- MgAl2O4 spinel, Er_{Mg} defect: DFT (r2SCAN) number of unpaired electrons outside 4f shells in charge state +1 0.0, number of unpaired electrons outside 4f shells in charge state 0 1
- ferroelectric LiTaO3, Er_{Ta} defect: DFT (r2SCAN) number of unpaired electrons outside 4f shells in charge state +2 0.0, number of unpaired electrons outside 4f shells in charge state -1 1, number of unpaired electrons outside 4f shells in charge state -2 0.0